DFT (r2SCAN) gives pyrochlore Lu2Ti2O7 (Fd-3m) (-1% uniaxial strain along [001]) (remark: without LO-TO splitting) a top zone-centre optical mode of 812 cm^-1.
DFT (r2SCAN) predicts that Co$_2$MnAl (P4/mmm, #123) (remark: without LO-TO splitting) has a top zone-centre optical mode of 378 cm^-1.